monoclinic SrTiGeO5 (space group P21/c, no. 14) | DFT-r2SCAN | ωLO,max 873 cm-1
Zn2CrF6 (space group P21/c) | r2SCAN+U and HSE06 | ωLO,max 558 cm-1
Rb6Si2O7 (space group P21/c) | DFT-r2SCAN | ωLO,max 969 cm-1
monoclinic CuInAl4Se8 (space group C2, no. 5) | DFT-r2SCAN | ωLO,max 417 cm-1
TbAl3(BO3)4 (space group R32) | DFT-r2SCAN | ωLO,max 1469 cm-1
orthorhombic Li3NbO4 (lithium orthoniobate) (space group Pmn21, no. 31) | DFT-r2SCAN | ωLO,max 867 cm-1
wurtz-stannite Ag2CdGeS4 | DFT-r2SCAN | ωLO,max 402 cm-1
orthorhombic Rb2Pt(CN)4 (rubidium tetracyanoplatinate) (space group Imma, no. 74) | DFT-r2SCAN | ωLO,max 2182 cm-1
AgTeO2(NO3) (space group Pbcn) | DFT-r2SCAN | ωLO,max 1412 cm-1
monoclinic TiV3O8 (space group Cc, no. 9) | r2SCAN+U and HSE06 | ωLO,max 981 cm-1
cubic Mg6PdO8 (space group Fm-3m, no. 225) | DFT-r2SCAN | ωLO,max 690 cm-1
orthorhombic AgBiZrS4 (space group Imma, no. 74) | DFT-r2SCAN | ωLO,max 336 cm-1
tetragonal ZnIn2SnP4 (space group I-42m, no. 121) | DFT-r2SCAN | ωLO,max 348 cm-1
orthorhombic K2PrI5 (space group Pnma, no. 62) | r2SCAN and r2SCAN+rVV10 | ωLO,max 156 cm-1
orthorhombic Cs2MnV2O6Br2 (space group Cmm2, no. 35) | r2SCAN+U and HSE06 | ωLO,max 1020 cm-1
quadruple perovskite CaCu3Mn4O12 | PBEsol+U | ωLO,max 655 cm-1
tetragonal FeTiTaO6 (space group P42nm, no. 102) | r2SCAN+U and HSE06 | ωLO,max 816 cm-1
triclinic Sr2Cr3O8 (space group P-1, no. 2) | r2SCAN+U and HSE06 | ωLO,max 767 cm-1
ilmenite-type zinc metasilicate | DFT-r2SCAN | ωLO,max 918 cm-1
orthorhombic ordered Mg0.5Cd0.5Te (space group Pmc21, no. 26) | r2SCAN and r2SCAN+rVV10 | ωLO,max 280 cm-1
NaLa(SO4)2 (space group P-1) | DFT-r2SCAN | ωLO,max 1253 cm-1
RbMnSb (space group P4/nmm) | r2SCAN+rVV10 and PBEsol+U | ωLO,max 196 cm-1
orthorhombic SrCaZnAs2 (space group Cmc21, no. 36) | r2SCAN and r2SCAN+rVV10 | ωLO,max 263 cm-1
monoclinic yttrium oxide | DFT-r2SCAN | ωLO,max 644 cm-1
cubic FeSe2 (iron diselenide) (space group Pa-3, no. 205) | DFT-r2SCAN | ωLO,max 339 cm-1
hexagonal AgBiSeS (space group P63mc, no. 186) | r2SCAN and r2SCAN+rVV10 (remark: has imaginary modes) | ωLO,max 301 cm-1
NbO2 (space group I41/a) | DFT-r2SCAN | ωLO,max 738 cm-1
Ca3Ga2N4 (space group C2/c) | DFT-r2SCAN | ωLO,max 707 cm-1
Ga2SnTe (space group I-42d) | r2SCAN and r2SCAN+rVV10 | ωLO,max 247 cm-1
tetragonal ordered Mg0.5Hg0.5S (space group I-42d, no. 122) | DFT-r2SCAN | ωLO,max 391 cm-1
monoclinic BaCuAs2O7 (space group P21/c, no. 14) | r2SCAN and HSE06 | ωLO,max 928 cm-1
monoclinic AgSi2BO6 (space group C2/c, no. 15) | DFT-r2SCAN | ωLO,max 1228 cm-1